Simulation summary

With r²SCAN+rVV10, we obtain for the hydroxylated, reconstructed SrO-terminated (001) surface of tetragonal SrTiO$_3$, with OH bridging two Sr and lattice OH, after adsorbing 1.7 HF per nm² (1.21 nm² cell) (remark: from a provisional projection) a mean ICOHP of the intact back bonds to Sr, Ti before the modification (surface O bonded to 1 H of the added atoms) of -2.16 eV and a mean ICOHP of the intact back bonds to Sr, Ti after the modification (surface O bonded to 1 H of the added atoms) of -1.28 eV.